First-principles data

Compound	Space group	Case	Theory	Remark	Smallest-magnitude principal value of the ⁶⁷Zn hyperfine tensor [MHz]	Principal component of A(⁶⁷Zn) with the second-largest absolute value [MHz]	Largest-magnitude principal value of the ⁶⁷Zn hyperfine tensor [MHz]
IGZO (InGaZnO4)	P2/m	defect pair of a Si atom occupying a Ga lattice site and a Zn antisite on the Ga site, Ga and Zn ordered in rows, charge +1, spin 1/2, about C1 symmetry, nucleus: Zn with 4 O at 1.94 to 1.99 Å, 2.5 Å from the atom with the most spin	HSE06	the isotropic part lacks core polarization	-15.4	-22.3	-22.7